| crystal | case | method | remark | result |
|---|---|---|---|---|
| InSb (F-43m) with Y on 3.12% of the In sites (4.5×10²⁰ cm⁻³) | periodic array of neutral dopants, at the undoped r2SCAN+rVV10 lattice, no spin-orbit coupling | HSE06 on r2SCAN geometries | not checked against measurements | electron–dopant scattering potential (rms matrix element × cell volume) for states 0.83 Å⁻¹ apart and 0.74 eV from the band edge 120 eV Å³ |
| P6_3mc ZnO with a substitutional Br_O concentration of 5.9×10²⁰ cm⁻³ (1.39% of O sites) | without spin-orbit coupling, periodic arrangement of neutral dopant atoms, undoped bulk r2SCAN cell dimensions | LAK on r2SCAN geometries | not checked against measurements | electron–dopant scattering potential (rms matrix element × cell volume) for states 0.40 Å⁻¹ apart and 0.54 eV from the band edge 67 eV Å³ |
| 3C-SiC (F-43m) with Pb on 1.56% of the C sites (7.6×10²⁰ cm⁻³) | periodic array of neutral dopants, at the undoped r2SCAN lattice, no spin-orbit coupling | LAK on r2SCAN geometries | not checked against measurements | electron–dopant scattering potential (rms matrix element × cell volume) for states 1.44 Å⁻¹ apart and 0.00 eV from the band edge 160 eV Å³ |
| hydrogen-doped GeO₂ in the rutile (P42/mnm) structure (H on 1.04% of O sites, 7.5×10²⁰ H atoms per cm³) | without spin-orbit coupling, periodic arrangement of neutral dopant atoms, undoped bulk r2SCAN cell dimensions | TASK on r2SCAN geometries | not checked against measurements | electron–dopant scattering potential (rms matrix element × cell volume) for states 0.62 Å⁻¹ apart and 1.07 eV from the band edge 250 eV Å³ |
| cubic ZnS (F-43m) doped with Br on 3.12% of the S sites (8.0×10²⁰ cm⁻³) | without spin-orbit coupling, periodic arrangement of neutral dopant atoms, undoped bulk r2SCAN cell dimensions | HSE06 on r2SCAN geometries | not checked against measurements | electron–dopant scattering potential (rms matrix element × cell volume) for states 0.58 Å⁻¹ apart and 1.17 eV from the band edge 33 eV Å³ |
| Zn₂SnO₄ (P₄₁₂₂) with Cl/(Cl+O) = 1.56% (7.7×10²⁰ cm⁻³) | periodic array of neutral dopants, site beside 3 Zn and 1 Sn, at the undoped r2SCAN lattice, no spin-orbit coupling | LAK on r2SCAN geometries | not checked against measurements | electron–dopant scattering potential (rms matrix element × cell volume) for states 0.63 Å⁻¹ apart and 1.11 eV from the band edge 23 eV Å³ |